With r2SCAN+rVV10, we obtain for the (103) surface of In4PbBi3 (I4/mcm) a specific surface energy of 0.50 J m⁻².
With DFT-r2SCAN, we obtain for LuPdSn (F-43m) an enthalpy of formation of -0.89 eV per atom.
Calculations on the (001) surface of W3Te4Se2 (C2/c) with r2SCAN+rVV10 yield a specific surface energy of 0.19 J m⁻².
With DFT-r2SCAN, we obtain for Hf9Si8N16 (P-31m) a cell volume per atom of 12.5 Å³ per atom.